r2SCAN predicts that the iron oxyfluoride (0 1 0) surface in Pbam has an E_ads of H2O (r2SCAN) of -0.90 eV.
r2SCAN predicts that Zr9C6As4 in R-3m has a modulus of elasticity in shear of 118 GPa and a Young's modulus (Y) of 290 GPa.
HSE06 gives Zn2PtO4 in Cm a computed bandgap of 2.91 eV.
the study of adsorption in HSE06+D4 (starting from r²SCAN's structures) predicts that the half-Heusler MgCuBi (1 1 0) surface has a H adsorption energy (HSE06+D4) of -0.17 eV, an energy of adsorption of CO from the D4-corrected HSE06 hybrid functional of -0.81 eV and a ΔΔE_ads(H − CO) with the D4-corrected HSE06 hybrid functional of 0.64 eV.